Hf4ZnSnN2 in P-6m2
functional: WC
calculated band gap Eg: 0.00 eV

InCuGe2O6 in R3, rhombohedral
functional: SevenNet-0 (machine-learned potential)
VRH shear modulus G: 63.12 GPa
Young's modulus (Voigt–Reuss–Hill average): 165.1 GPa
elastic stiffness c11: 277.0 GPa
elastic stiffness c12: 137.8 GPa
elastic stiffness c13: 79.42 GPa
elastic stiffness c33: 186.1 GPa

LiAu2Si in Fm-3m
functional: AM05
DOS within ~0.2 eV of EF: 0.255 states/eV per atom
average Fermi velocity: 9.982 10⁵ m/s
VRH shear modulus G: 29.85 GPa
Young's modulus (Voigt–Reuss–Hill average): 82.22 GPa
elastic stiffness c11: 126.9 GPa
elastic stiffness c12: 104.2 GPa

Ag2PdNiO4 in P2/m, monoclinic
functional: PET-OMAD-S (machine-learned potential)
remark: doubtful: the cell and its end members may not have kept one structure
ΔH_mix relative to PdAgO2 (P2/m) and NiAgO2 (P2/m): 31.10 meV atom⁻¹

CdAs2 in P-3m1, trigonal
functional: DFT-LDA
DOS within ~0.2 eV of EF: 0.346 states/eV per atom
average Fermi velocity: 8.552 10⁵ m/s

AlScN2 in R3m, rhombohedral
functional: GLLB-SC
calculated lowest direct band-gap energy E_dir: 5.656 eV

ZnSe in P6_3mc, hexagonal
functional: DD-r2SCANH
calculated band gap Eg: 2.84 eV
experiment: ZnSe (F-43m): band gap = 2.58 eV (298 K)

211 MAX phase AlTa2C, +1.2% biaxial strain in the (10-10) plane
functional: r2SCAN+SOC
volume per atom: 14.5 Å³ per atom